Computed values

When triclinic C$_{19}$H$_{12}$BrN$_3$O$_2$ (P$\bar{1}$, triclinic) is calculated with r2SCAN+rVV10, the energy above hull (E$_{hull}$) is 343 meV per atom, the atomisation energy per atom is 5.29 eV per atom and the ρ is 1.64 g/cm3.